## RbNa2TbCl6 (space group R3, rhombohedral)
DFT (PBEsol) results
remark: 4f moments left out
net spin moment: 0.0 Bohr magnetons per atom

## K2LiGaBi2 (space group Ibam, orthorhombic)
r2SCAN+rVV10 results
net spin moment: 0.0 Bohr magnetons per atom

## Na2ZnBeF6 (space group Fm-3m, cubic)
r2SCAN+U results
net spin moment: 0.0 Bohr magnetons per atom

## KNa3S4 (space group P-6m2, hexagonal)
r2SCAN meta-GGA results
net spin moment: 0.0 Bohr magnetons per atom